Q: What does r2SCAN+rVV10 give for MgIrB (P6222, hexagonal)?
A: The computed E_gap is 0.00 eV.

Task: estimate the r2SCAN+rVV10 result for NaZr4Se8 (R-3m).
Answer: net magnetic moment μ 0.00 μB per atom